DFT results

crystal; symmetry; theory; remark; total energy with respect to the Pna21-ordered phase [meV/atom]
zinc tin nitride (ZnSnN2); #6; DFT (r2SCAN); -; 100.8
CsAlSiO4; #5; hybrid DFT (HSE06); doubtful: it includes the strain energy of another functional's geometry; 16.48